Computed values

* LaRuSi [P4/nmm], r2SCAN structure: LAK + Boltzmann transport with a constant mean free path (remark: not checked against measurements) transverse orbital magnetoresistance Δρ/ρ (averaged over three axes, with field times mean free path at 100 T nm) 0.57 %, transverse orbital magnetoresistance Δρ/ρ (averaged over three axes, with field times mean free path at 1000 T nm) 24 %, longitudinal orbital magnetoresistance Δρ/ρ (averaged over three axes, with field times mean free path at 100 T nm) 0.39 %, longitudinal orbital magnetoresistance Δρ/ρ (averaged over three axes, with field times mean free path at 1000 T nm) 12 %
* blue gold (AuIn2), at the r2SCAN equilibrium geometry: PBEsol + Boltzmann transport with a constant mean free path (remark: not checked against measurements) transverse orbital magnetoresistance Δρ/ρ (averaged over three axes, with field times mean free path at 100 T nm) 0.82 %, transverse orbital magnetoresistance Δρ/ρ (averaged over three axes, with field times mean free path at 1000 T nm) 30 %, longitudinal orbital magnetoresistance Δρ/ρ (averaged over three axes, with field times mean free path at 100 T nm) 0.53 %, longitudinal orbital magnetoresistance Δρ/ρ (averaged over three axes, with field times mean free path at 1000 T nm) 17 %
* Y-Ni-Al compound YNiAl2 [#63], r²SCAN meta-GGA geometry, axes labelled b, c, a from longest to shortest: HSE06 + Boltzmann transport with a constant mean free path (remark: not checked against measurements) transverse orbital magnetoresistance Δρ/ρ (averaged over three axes, with field times mean free path at 100 T nm) 0.90 %, transverse orbital magnetoresistance Δρ/ρ (averaged over three axes, with field times mean free path at 1000 T nm) 22 %, longitudinal orbital magnetoresistance Δρ/ρ (averaged over three axes, with field times mean free path at 100 T nm) 0.32 %, longitudinal orbital magnetoresistance Δρ/ρ (averaged over three axes, with field times mean free path at 1000 T nm) 7.4 %
* La3Ni2B2N3 [#139], at the r2SCAN equilibrium geometry: r²SCAN + SOC + Boltzmann transport with a constant mean free path (remark: not checked against measurements) transverse orbital magnetoresistance Δρ/ρ (averaged over three axes, with field times mean free path at 100 T nm) 1.9 %, transverse orbital magnetoresistance Δρ/ρ (averaged over three axes, with field times mean free path at 1000 T nm) 60 %, longitudinal orbital magnetoresistance Δρ/ρ (averaged over three axes, with field times mean free path at 100 T nm) 0.69 %, longitudinal orbital magnetoresistance Δρ/ρ (averaged over three axes, with field times mean free path at 1000 T nm) 18 %
* Lu-Pd-In compound LuPdIn [#189], at the r2SCAN equilibrium geometry: r²SCAN + SOC + Boltzmann transport with a constant mean free path (remark: not checked against measurements) transverse orbital magnetoresistance Δρ/ρ (averaged over three axes, with field times mean free path at 100 T nm) 2.2 %, transverse orbital magnetoresistance Δρ/ρ (averaged over three axes, with field times mean free path at 1000 T nm) 51 %, longitudinal orbital magnetoresistance Δρ/ρ (averaged over three axes, with field times mean free path at 100 T nm) 0.83 %, longitudinal orbital magnetoresistance Δρ/ρ (averaged over three axes, with field times mean free path at 1000 T nm) 14 %
* cubic Laves phase CaPt2, at the r2SCAN equilibrium geometry: LAK + Boltzmann transport with a constant mean free path (remark: not checked against measurements) transverse orbital magnetoresistance Δρ/ρ (averaged over three axes, with field times mean free path at 100 T nm) 1.9 %, transverse orbital magnetoresistance Δρ/ρ (averaged over three axes, with field times mean free path at 1000 T nm) 50 %, longitudinal orbital magnetoresistance Δρ/ρ (averaged over three axes, with field times mean free path at 100 T nm) 1.3 %, longitudinal orbital magnetoresistance Δρ/ρ (averaged over three axes, with field times mean free path at 1000 T nm) 26 %
* L11 PtCu, at the r2SCAN equilibrium geometry: r²SCAN + Boltzmann transport with a constant mean free path (remark: not checked against measurements) transverse orbital magnetoresistance Δρ/ρ (averaged over three axes, with field times mean free path at 100 T nm) 0.63 %, transverse orbital magnetoresistance Δρ/ρ (averaged over three axes, with field times mean free path at 1000 T nm) 20 %, longitudinal orbital magnetoresistance Δρ/ρ (averaged over three axes, with field times mean free path at 100 T nm) 0.093 %, longitudinal orbital magnetoresistance Δρ/ρ (averaged over three axes, with field times mean free path at 1000 T nm) 3.3 %
* lutetium nickel boride (Lu3Ni7B2) [#194], at the r2SCAN equilibrium geometry: PBEsol + Boltzmann transport with a constant mean free path (remark: not checked against measurements) transverse orbital magnetoresistance Δρ/ρ (averaged over three axes, with field times mean free path at 100 T nm) 2.6 %, transverse orbital magnetoresistance Δρ/ρ (averaged over three axes, with field times mean free path at 1000 T nm) 55 %, longitudinal orbital magnetoresistance Δρ/ρ (averaged over three axes, with field times mean free path at 100 T nm) 1.1 %, longitudinal orbital magnetoresistance Δρ/ρ (averaged over three axes, with field times mean free path at 1000 T nm) 19 %
* lanthanum iodide (LaI2) [#139], at the r2SCAN equilibrium geometry: LAK + Boltzmann transport with a constant mean free path (remark: not checked against measurements; without dispersion, so weakly bound layers or chains may lie too far apart) transverse orbital magnetoresistance Δρ/ρ (averaged over three axes, with field times mean free path at 100 T nm) 0.27 %, transverse orbital magnetoresistance Δρ/ρ (averaged over three axes, with field times mean free path at 1000 T nm) 17 %, longitudinal orbital magnetoresistance Δρ/ρ (averaged over three axes, with field times mean free path at 100 T nm) 0.28 %, longitudinal orbital magnetoresistance Δρ/ρ (averaged over three axes, with field times mean free path at 1000 T nm) 16 %
* calcium tin germanide (Ca2SnGe2) [#127], at the r2SCAN equilibrium geometry: PBEsol + Boltzmann transport with a constant mean free path (remark: not checked against measurements) transverse orbital magnetoresistance Δρ/ρ (averaged over three axes, with field times mean free path at 100 T nm) 1.8 %, transverse orbital magnetoresistance Δρ/ρ (averaged over three axes, with field times mean free path at 1000 T nm) 41 %, longitudinal orbital magnetoresistance Δρ/ρ (averaged over three axes, with field times mean free path at 100 T nm) 0.60 %, longitudinal orbital magnetoresistance Δρ/ρ (averaged over three axes, with field times mean free path at 1000 T nm) 14 %
* rhodium indium lead sulfide (Rh3InPbS2) [#166], at the r2SCAN equilibrium geometry: HSE06 + Boltzmann transport with a constant mean free path (remark: not checked against measurements) transverse orbital magnetoresistance Δρ/ρ (averaged over three axes, with field times mean free path at 100 T nm) 1.4 %, transverse orbital magnetoresistance Δρ/ρ (averaged over three axes, with field times mean free path at 1000 T nm) 79 %, longitudinal orbital magnetoresistance Δρ/ρ (averaged over three axes, with field times mean free path at 100 T nm) 0.21 %, longitudinal orbital magnetoresistance Δρ/ρ (averaged over three axes, with field times mean free path at 1000 T nm) 4.0 %
* lithium silicide (Li2Si) [#166], at the r2SCAN equilibrium geometry: LAK + Boltzmann transport with a constant mean free path (remark: not checked against measurements) transverse orbital magnetoresistance Δρ/ρ (averaged over three axes, with field times mean free path at 100 T nm) 0.24 %, transverse orbital magnetoresistance Δρ/ρ (averaged over three axes, with field times mean free path at 1000 T nm) 18 %, longitudinal orbital magnetoresistance Δρ/ρ (averaged over three axes, with field times mean free path at 100 T nm) 0.18 %, longitudinal orbital magnetoresistance Δρ/ρ (averaged over three axes, with field times mean free path at 1000 T nm) 12 %
* L12 TaIr3, at the r2SCAN equilibrium geometry: r²SCAN + Boltzmann transport with a constant mean free path (remark: not checked against measurements) transverse orbital magnetoresistance Δρ/ρ (averaged over three axes, with field times mean free path at 100 T nm) 0.29 %, transverse orbital magnetoresistance Δρ/ρ (averaged over three axes, with field times mean free path at 1000 T nm) 21 %, longitudinal orbital magnetoresistance Δρ/ρ (averaged over three axes, with field times mean free path at 100 T nm) 0.044 %, longitudinal orbital magnetoresistance Δρ/ρ (averaged over three axes, with field times mean free path at 1000 T nm) 0.85 %
* Na-Sn compound NaSn5 [#113], at the r2SCAN equilibrium geometry: HSE06 + Boltzmann transport with a constant mean free path (remark: not checked against measurements) transverse orbital magnetoresistance Δρ/ρ (averaged over three axes, with field times mean free path at 100 T nm) 3.5 %, transverse orbital magnetoresistance Δρ/ρ (averaged over three axes, with field times mean free path at 1000 T nm) 150 %, longitudinal orbital magnetoresistance Δρ/ρ (averaged over three axes, with field times mean free path at 100 T nm) 0.93 %, longitudinal orbital magnetoresistance Δρ/ρ (averaged over three axes, with field times mean free path at 1000 T nm) 13 %
* SrCd2Ge2 [I4/mmm], r2SCAN structure: HSE06 + Boltzmann transport with a constant mean free path (remark: not checked against measurements) transverse orbital magnetoresistance Δρ/ρ (averaged over three axes, with field times mean free path at 100 T nm) 2.9 %, transverse orbital magnetoresistance Δρ/ρ (averaged over three axes, with field times mean free path at 1000 T nm) 67 %, longitudinal orbital magnetoresistance Δρ/ρ (averaged over three axes, with field times mean free path at 100 T nm) 1.4 %, longitudinal orbital magnetoresistance Δρ/ρ (averaged over three axes, with field times mean free path at 1000 T nm) 15 %
* Hf2Zn [I4/mmm], r2SCAN structure: PBEsol + Boltzmann transport with a constant mean free path (remark: not checked against measurements) transverse orbital magnetoresistance Δρ/ρ (averaged over three axes, with field times mean free path at 100 T nm) 0.79 %, transverse orbital magnetoresistance Δρ/ρ (averaged over three axes, with field times mean free path at 1000 T nm) 30 %, longitudinal orbital magnetoresistance Δρ/ρ (averaged over three axes, with field times mean free path at 100 T nm) 0.44 %, longitudinal orbital magnetoresistance Δρ/ρ (averaged over three axes, with field times mean free path at 1000 T nm) 19 %
* Ba-Ru-Sn compound BaRu3Sn6 [#63], at the r2SCAN equilibrium geometry, lattice constants ordered c < a < b: HSE06 + Boltzmann transport with a constant mean free path (remark: not checked against measurements) transverse orbital magnetoresistance Δρ/ρ (averaged over three axes, with field times mean free path at 100 T nm) 2.2 %, transverse orbital magnetoresistance Δρ/ρ (averaged over three axes, with field times mean free path at 1000 T nm) 76 %, longitudinal orbital magnetoresistance Δρ/ρ (averaged over three axes, with field times mean free path at 100 T nm) 0.63 %, longitudinal orbital magnetoresistance Δρ/ρ (averaged over three axes, with field times mean free path at 1000 T nm) 13 %
* Hf-Os compound HfOs [#221], at the r2SCAN equilibrium geometry: r²SCAN + SOC + Boltzmann transport with a constant mean free path (remark: not checked against measurements) transverse orbital magnetoresistance Δρ/ρ (averaged over three axes, with field times mean free path at 100 T nm) 1.3 %, transverse orbital magnetoresistance Δρ/ρ (averaged over three axes, with field times mean free path at 1000 T nm) 63 %, longitudinal orbital magnetoresistance Δρ/ρ (averaged over three axes, with field times mean free path at 100 T nm) 0.077 %, longitudinal orbital magnetoresistance Δρ/ρ (averaged over three axes, with field times mean free path at 1000 T nm) 1.3 %
* hexagonal close-packed Zr, at the r2SCAN equilibrium geometry: LAK + Boltzmann transport with a constant mean free path (remark: not checked against measurements) transverse orbital magnetoresistance Δρ/ρ (averaged over three axes, with field times mean free path at 100 T nm) 0.44 %, transverse orbital magnetoresistance Δρ/ρ (averaged over three axes, with field times mean free path at 1000 T nm) 23 %, longitudinal orbital magnetoresistance Δρ/ρ (averaged over three axes, with field times mean free path at 100 T nm) 0.14 %, longitudinal orbital magnetoresistance Δρ/ρ (averaged over three axes, with field times mean free path at 1000 T nm) 3.9 %
* LiLuSn [P63mc], r2SCAN structure: PBEsol + Boltzmann transport with a constant mean free path (remark: not checked against measurements) transverse orbital magnetoresistance Δρ/ρ (averaged over three axes, with field times mean free path at 100 T nm) 11 %, transverse orbital magnetoresistance Δρ/ρ (averaged over three axes, with field times mean free path at 1000 T nm) 250 %, longitudinal orbital magnetoresistance Δρ/ρ (averaged over three axes, with field times mean free path at 100 T nm) 5.1 %, longitudinal orbital magnetoresistance Δρ/ρ (averaged over three axes, with field times mean free path at 1000 T nm) 53 %
* Y2Pt [Pnma], r2SCAN structure, axes b < a < c: HSE06 + Boltzmann transport with a constant mean free path (remark: not checked against measurements) transverse orbital magnetoresistance Δρ/ρ (averaged over three axes, with field times mean free path at 100 T nm) 2.4 %, transverse orbital magnetoresistance Δρ/ρ (averaged over three axes, with field times mean free path at 1000 T nm) 52 %, longitudinal orbital magnetoresistance Δρ/ρ (averaged over three axes, with field times mean free path at 100 T nm) 0.86 %, longitudinal orbital magnetoresistance Δρ/ρ (averaged over three axes, with field times mean free path at 1000 T nm) 14 %
* calcium iridium silicide (Ca3Ir4Si4) [#217], at the r2SCAN equilibrium geometry: PBEsol + Boltzmann transport with a constant mean free path (remark: not checked against measurements) transverse orbital magnetoresistance Δρ/ρ (averaged over three axes, with field times mean free path at 100 T nm) 2.4 %, transverse orbital magnetoresistance Δρ/ρ (averaged over three axes, with field times mean free path at 1000 T nm) 64 %, longitudinal orbital magnetoresistance Δρ/ρ (averaged over three axes, with field times mean free path at 100 T nm) 1.5 %, longitudinal orbital magnetoresistance Δρ/ρ (averaged over three axes, with field times mean free path at 1000 T nm) 32 %
* hafnium cobalt germanide (HfCo6Ge6) [#191], at the r2SCAN equilibrium geometry: LAK + Boltzmann transport with a constant mean free path (remark: not checked against measurements) transverse orbital magnetoresistance Δρ/ρ (averaged over three axes, with field times mean free path at 100 T nm) 1.7 %, transverse orbital magnetoresistance Δρ/ρ (averaged over three axes, with field times mean free path at 1000 T nm) 45 %, longitudinal orbital magnetoresistance Δρ/ρ (averaged over three axes, with field times mean free path at 100 T nm) 0.63 %, longitudinal orbital magnetoresistance Δρ/ρ (averaged over three axes, with field times mean free path at 1000 T nm) 15 %
* Ir-Sn compound IrSn4 [#142], at the r2SCAN equilibrium geometry: r²SCAN + SOC + Boltzmann transport with a constant mean free path (remark: not checked against measurements) transverse orbital magnetoresistance Δρ/ρ (averaged over three axes, with field times mean free path at 100 T nm) 4.3 %, transverse orbital magnetoresistance Δρ/ρ (averaged over three axes, with field times mean free path at 1000 T nm) 90 %, longitudinal orbital magnetoresistance Δρ/ρ (averaged over three axes, with field times mean free path at 100 T nm) 1.8 %, longitudinal orbital magnetoresistance Δρ/ρ (averaged over three axes, with field times mean free path at 1000 T nm) 29 %
* TiIrSi [Pnma], r2SCAN structure, axes b < a < c: r²SCAN + Boltzmann transport with a constant mean free path (remark: not checked against measurements) transverse orbital magnetoresistance Δρ/ρ (averaged over three axes, with field times mean free path at 100 T nm) 1.0 %, transverse orbital magnetoresistance Δρ/ρ (averaged over three axes, with field times mean free path at 1000 T nm) 38 %, longitudinal orbital magnetoresistance Δρ/ρ (averaged over three axes, with field times mean free path at 100 T nm) 0.68 %, longitudinal orbital magnetoresistance Δρ/ρ (averaged over three axes, with field times mean free path at 1000 T nm) 20 %
* niobium sulfide (Nb3S4) [#176], at the r2SCAN equilibrium geometry: HSE06 + Boltzmann transport with a constant mean free path (remark: not checked against measurements) transverse orbital magnetoresistance Δρ/ρ (averaged over three axes, with field times mean free path at 100 T nm) 1.7 %, transverse orbital magnetoresistance Δρ/ρ (averaged over three axes, with field times mean free path at 1000 T nm) 83 %, longitudinal orbital magnetoresistance Δρ/ρ (averaged over three axes, with field times mean free path at 100 T nm) 0.93 %, longitudinal orbital magnetoresistance Δρ/ρ (averaged over three axes, with field times mean free path at 1000 T nm) 35 %
* δ-Pd2Al3, at the r2SCAN equilibrium geometry: r²SCAN + SOC + Boltzmann transport with a constant mean free path (remark: not checked against measurements) transverse orbital magnetoresistance Δρ/ρ (averaged over three axes, with field times mean free path at 100 T nm) 0.72 %, transverse orbital magnetoresistance Δρ/ρ (averaged over three axes, with field times mean free path at 1000 T nm) 25 %, longitudinal orbital magnetoresistance Δρ/ρ (averaged over three axes, with field times mean free path at 100 T nm) 0.27 %, longitudinal orbital magnetoresistance Δρ/ρ (averaged over three axes, with field times mean free path at 1000 T nm) 6.5 %
* Ba-Al-Sn compound Ba3Al2Sn2 [#71], crystal structure from r²SCAN, cell edges a, b, c in order of increasing length: r²SCAN + SOC + Boltzmann transport with a constant mean free path (remark: not checked against measurements) transverse orbital magnetoresistance Δρ/ρ (averaged over three axes, with field times mean free path at 100 T nm) 0.93 %, transverse orbital magnetoresistance Δρ/ρ (averaged over three axes, with field times mean free path at 1000 T nm) 44 %, longitudinal orbital magnetoresistance Δρ/ρ (averaged over three axes, with field times mean free path at 100 T nm) 0.23 %, longitudinal orbital magnetoresistance Δρ/ρ (averaged over three axes, with field times mean free path at 1000 T nm) 6.5 %
* LuRuB4 [Pbam], r2SCAN structure, axes c < a < b: r²SCAN + Boltzmann transport with a constant mean free path (remark: not checked against measurements) transverse orbital magnetoresistance Δρ/ρ (averaged over three axes, with field times mean free path at 100 T nm) 1.1 %, transverse orbital magnetoresistance Δρ/ρ (averaged over three axes, with field times mean free path at 1000 T nm) 38 %, longitudinal orbital magnetoresistance Δρ/ρ (averaged over three axes, with field times mean free path at 100 T nm) 0.29 %, longitudinal orbital magnetoresistance Δρ/ρ (averaged over three axes, with field times mean free path at 1000 T nm) 7.2 %
* Ba-Pt-In compound BaPtIn2 [#63], r²SCAN meta-GGA geometry, axes labelled b, c, a from longest to shortest: r²SCAN + Boltzmann transport with a constant mean free path (remark: not checked against measurements) transverse orbital magnetoresistance Δρ/ρ (averaged over three axes, with field times mean free path at 100 T nm) 1.5 %, transverse orbital magnetoresistance Δρ/ρ (averaged over three axes, with field times mean free path at 1000 T nm) 37 %, longitudinal orbital magnetoresistance Δρ/ρ (averaged over three axes, with field times mean free path at 100 T nm) 0.49 %, longitudinal orbital magnetoresistance Δρ/ρ (averaged over three axes, with field times mean free path at 1000 T nm) 12 %
* calcium platinum germanide (CaPtGe2) [#71], crystal structure from r²SCAN, cell edges a, b, c in order of increasing length: PBEsol + Boltzmann transport with a constant mean free path (remark: not checked against measurements) transverse orbital magnetoresistance Δρ/ρ (averaged over three axes, with field times mean free path at 100 T nm) 2.7 %, transverse orbital magnetoresistance Δρ/ρ (averaged over three axes, with field times mean free path at 1000 T nm) 60 %, longitudinal orbital magnetoresistance Δρ/ρ (averaged over three axes, with field times mean free path at 100 T nm) 1.4 %, longitudinal orbital magnetoresistance Δρ/ρ (averaged over three axes, with field times mean free path at 1000 T nm) 27 %
* B2 ScAl, at the r2SCAN equilibrium geometry: LAK + Boltzmann transport with a constant mean free path (remark: not checked against measurements) transverse orbital magnetoresistance Δρ/ρ (averaged over three axes, with field times mean free path at 100 T nm) 0.29 %, transverse orbital magnetoresistance Δρ/ρ (averaged over three axes, with field times mean free path at 1000 T nm) 26 %, longitudinal orbital magnetoresistance Δρ/ρ (averaged over three axes, with field times mean free path at 100 T nm) 0.006 %, longitudinal orbital magnetoresistance Δρ/ρ (averaged over three axes, with field times mean free path at 1000 T nm) 0.17 %